According to RPBE, iridium at the Σ9 (221)[1-10] symmetric tilt grain boundary in bcc molybdenum (solute coverage of one atom per 0.89 nm²) (remark: only its sign in r2SCAN was checked against measurements) has a Rice-Wang change in cleavage work per impurity atom (negative when embrittling), impurity at its minimum-energy site on either cleaved surface of 0.52 eV.